Si3≡Si• dangling bond near the HfO₂/Si(001) interface, 0.6 Å into the Si from interface 1, the upper (001) face of Si against HfO2, total charge +1, reaction: Si-H → bare Si + H in a nearby bond by HSE06 (remark: one path at one site in one model; this method missed its lab check) => activation energy of the reverse reaction 0.97 eV
Si dangling bond with two Si and one O back bonds near the Si(001)/HfSiO₄ interface, 0.6 Å into the Si from interface 2, the lower (001) face of Si against HfSiO4, total charge 0, reaction: Si-H + HF → Si-F + H2 by HISS (remark: one path at one site in one model; an end point may not be fully relaxed; more than one step, with one saddle converged; HSE06 and r2SCAN have different tops; not checked against measurements) => activation energy of the reverse reaction 1.80 eV
β-Si3N4(0001) with 6.0 Cl and 6.0 NH per nm², etch step (*N)2(*NH)SiCl + H2O(g) → (*N)2SiCl(OH)···*NH2 (H2O adding across the Si-N back bond (to *NH)), 1.50 nm² cell by rev-vdW-DF2//r2SCAN+rVV10 (remark: r2SCAN+rVV10 missed its lab check on barriers; other bonds change too; the product isn't quite the equation's) => activation energy of the reverse reaction 1.40 eV
clean Ge(001)-(2×1) surface, reaction SiH3CH3(g) → SiH2CH3* + H* (dissociative adsorption; SiH2CH3 goes to the Ge atom and H to the B atom) at the two atoms of one dimer (bare Ge and bare B), lateral cell area of 2.56 nm² by RPBE//r2SCAN+rVV10 (remark: r2SCAN+rVV10 missed its lab check on barriers; a barrierless path may exist; a higher saddle may lie on the way; a lower path may exist; the saddle covers only a later part of the step; the saddle covers only part of the step; the saddle may be that of another motion) => reverse reaction barrier 1.15 eV
oxygen vacancy near the GeO₂/Ge(001) interface, 1.9 Å into the amorphous GeO2 from interface 1, total charge 0, reaction: Ge-Ge + HF → Ge-F + H-Ge by r2SCAN+rVV10 (remark: one path at one site in one model; an end point may not be fully relaxed; the products have a lower arrangement; not checked against measurements) => activation energy of the reverse reaction 1.29 eV, reaction energy 0.48 eV
otherwise H-covered diamond(111), reaction CH3* + H* → CH4(g) (recombinative desorption) at two neighbouring top atoms (C-CH3 and C-H), lateral cell size 0.88 nm² by RPBE//r2SCAN+rVV10 (remark: r2SCAN+rVV10 missed its lab check on barriers; a spin crossing wasn't calculated; a structure isn't fully relaxed) => transition-state energy relative to the adsorbed products 0.82 eV
O vacancy near the interface of orthorhombic HfO₂(100) on amorphous Al₂O₃, 0.0 Å into the amorphous Al2O3 from interface 1, total charge +1, reaction: H in the O vacancy → the vacancy + H on a nearby anion by HSE06 (remark: one path at one site in one model; the products have a lower arrangement; not checked against measurements) => activation energy of the reverse reaction 0.11 eV, reaction energy 2.58 eV
two-Al-backed O dangling-bond trap near the amorphous Al₂O₃/single-layer MoS₂ interface, 1.7 Å into the amorphous Al2O3 from interface 1, total charge 0, reaction: O-H + H′2 → O-H′ + HH′ by HSE06+D3(BJ) (remark: one path at one site in one model; an end point may not be fully relaxed; not checked against measurements) => activation energy of the reverse reaction 1.14 eV
As_2O≡Ga• centre near the interface of Al₂O₃ on cation-terminated In₀.₅Ga₀.₅As(001), 0.5 Å into the In0.5Ga0.5As from interface 2, the lower cation-terminated (001) face of In0.5Ga0.5As against Al2O3, total charge 0, reaction: Ga-H → bare Ga + H on a nearby anion by r²SCAN (remark: one path at one site in one model; the products have a lower arrangement; not checked against measurements) => activation energy of the reverse reaction 0.24 eV, reaction energy 0.89 eV
SiO₂(101) (α-cristobalite, 4.9 single silanols/nm²), reaction In-O-H* + ZnEt2 → In-O-ZnEt* + C2H6 (next cycle's ligand exchange; following O-H* + InMe3 → O-InMe2* + CH4 and then O-InMe2* + H2O → O-InMe(OH)* + CH4 and then O-InMe(OH)* + H2O → O-In(OH)2* + CH4; the grafted In is bonded to one O and one OH of the surface), lateral cell size 1.63 nm² by r2SCAN+rVV10 (remark: this method missed its lab check on barriers; other bonds change too; the starting surface has a lower form) => transition-state energy relative to the adsorbed products 1.62 eV
m-WO₃(001) (clean), reaction InMe3 → InMe2* + Me* (dissociative adsorption), lateral cell area of 1.08 nm² by RPBE//r2SCAN+rVV10 (remark: r2SCAN+rVV10 missed its lab check on barriers; a higher saddle may lie on the way; a lower path may exist; the saddle covers only a later part of the step; the saddle covers only part of the step) => reverse reaction barrier -0.03 eV
(2×1) Si(100) with one chlorine atom chemisorbed on each atom of the surface dimers, etch step ClF(g) → Cl (on the site's neighbour Si and a further Si) + F (on the site's own Si), with the surface's Si-Si parted, and Si-Cl formed (the first reaction of ClF near the Si-Si dimer bond of (*Si)2(*SiCl)SiCl), 1.18 nm² slab model by r2SCAN+rVV10 (remark: this method missed its lab check on barriers; a ligand bridges two atoms, which the equation doesn't show; a state is metallic, and so sensitive to the k-mesh; another bond may react more easily) => activation energy of the reverse reaction 3.16 eV